NbTe$_3$ in Cmcm, orthorhombic was studied in optB86b-vdW, where its density equals 7.49 g/cm³, its energy above competing phases equals 2 meV/atom and its states at Fermi level equals 0.48 per eV per atom. Sb$_4$Te$_3$ in R$\bar{3}$m, rhombohedral was studied in optB86b-vdW, where its density equals 6.43 g/cm³, its energy above competing phases equals 2 meV/atom and its states at Fermi level equals 0.04 per eV per atom. Within r²SCAN+rVV10, ordered PbTe$_{0.5}$Se$_{0.5}$ in R$\bar{3}$m, rhombohedral is found to have a density of 8.20 g/cm³, an energy above competing phases of 8 meV/atom and a cohesive energy of 3.42 eV/atom. Be$_2$MgTe$_3$ in Cc, monoclinic was studied in r²SCAN+rVV10, where its density equals 4.57 g/cm³, its energy above competing phases equals 45 meV/atom and its cohesive energy equals 3.46 eV/atom.